Within HSE, an interstitial H atom (H<sub>i</sub>) in alpha-quartz germanium dioxide [P3<sub>1</sub>21, trigonal] (charge 0, spin 1/2, about C1 symmetry, nucleus: Ge with 3 O at 1.78 to 1.82 Å, with the most spin) (remark: this charge is never the stable one; the isotropic part lacks core polarization) is found to have an isotropic ⁷³Ge hyperfine constant of -817 MHz and a ⁷³Ge axial hyperfine parameter b (defined by A∥ = a + 2b) of -16.3 MHz.
Within r2SCAN on HSE06 geometries, substitutional Ge on the Si site complexed with an interstitial F atom (Ge<sub>Si</sub>–F<sub>i</sub>) in alpha-quartz silica [P3<sub>2</sub>21, trigonal] (charge 0, spin 1/2, about C1 symmetry, nucleus: Ge with 4 O at 1.72 to 1.97 Å and 1 F at 1.82 Å, part of the defect, 1.97 Å from the atom with the most spin) (remark: HSE06, which gave the structure, may spread the hole too far; the isotropic part lacks core polarization) is found to have an isotropic ⁷³Ge hyperfine constant of 10.4 MHz and a ⁷³Ge axial hyperfine parameter b (defined by A∥ = a + 2b) of 0.45 MHz.